Crystal, Symmetry, System, Functional, Remark, Work function [eV]
IrCuAl₄ (11-20), R-3m, 8.3 Å thick film, PBE, -, 4.5
MoPBr, P6₃mc, "isolated sheet, 3-layer", optB88-vdW, doubtful, 5.8